Computed values

formula & system & functional & remark & surface energy σ (mean of both faces, relative to the crystal and free HF at 0 K) [J/m2] & total energy referenced to the bulk P63mc wurtzite crystal and isolated HF molecules (T = 0 K) [meV per cation] \\
\hline
unsupported w-AlN(0001) film (P6_3mc, 6 cation layers) & 3 each of F⁻ and H⁺ adsorbed on the positive and negative surfaces, respectively, per 2×2 cell of 33 Å² & one-shot HSE06 on r2SCAN+rVV10 orbitals and geometries & not checked against measurements & -0.04 & -6.5 \\